{"formula": "RbSbSeTe", "sg": "R3m", "case": "using the KSbSeTe cell parameters", "xc": "LDA", "calculated bandgap [eV]": 0.7}
{"formula": "Li3LuAs2", "sg": "P-3m1", "xc": "HSE06", "formation enthalpy [eV/atom]": -1.1}